Simulation summary

DFT-r2SCAN run on TiNb4 (R-3m, rhombohedral) finished: phonon-limited basal-plane resistivity at 300 K = 51.84 micro-ohm cm, 300 K lattice-scattering resistivity along c = 59.01 micro-ohm cm, dimensionless electron–phonon coupling λel-ph = 1.502, electronic MFP λe (T = 300 K) = 1.530 nm